the splitting of adsorbed N₂ into 2 adsorbed nitrogen atoms on the ruthenium (0001) surface carrying 9.8 NH species per square nanometer (periodic surface cell of 1.02 square nanometres) was studied in harmonic transition-state theory on optB88-vdW//rev-vdW-DF2 (remark: the same calculation in rev-vdW-DF2 missed its lab check on clean surfaces' barriers; the barrier may be too high, as the path starts above the reactants' lowest state; the layer rearranges into a higher form than its reference, and a lower one may exist), where its log10 of the backward rate constant in s⁻¹ (300 °C, per site at unit coverages) equals -4.0 and its log10 of the reaction probability per collision from the gas (300 °C, if the layer doesn't block it) equals -22.5.

Within harmonic transition-state theory on rev-vdW-DF2, the fragmentation of adsorbed CHNH into CH and NH adspecies on Si-terminated t-MoSi₂(112) (remark: this method missed its lab check on barriers; the surface itself rearranges) is found to have a log10 of the backward rate constant in s⁻¹ (300 °C, per site at unit coverages) of -4.2.

Within harmonic transition-state theory on RPBE//rev-vdW-DF2, the reaction NH3* + F* → NH2* + HF* on Rh(111) precovered with 6.0 N per nm² (periodic surface cell of 1.01 square nanometres) (remark: the layer rearranges into a lower form than its reference; the layer has a lower arrangement that the search missed) is found to have a log10 of the backward rate constant in s⁻¹ (300 °C, per site at unit coverages) of 7.2.

MoO₂F* dissociation to MoO₂* + F* on Si/Mo(110) with 16.9 Si atoms/nm² (periodic surface cell of 1.12 square nanometres) was studied in harmonic transition-state theory on r2SCAN+rVV10//rev-vdW-DF2 (remark: the same calculation in rev-vdW-DF2 missed its lab check on clean surfaces' barriers; the barrier may be too high, as the path starts above the reactants' lowest state), where its log10 of the backward rate constant in s⁻¹ (300 °C, per site at unit coverages) equals -0.4.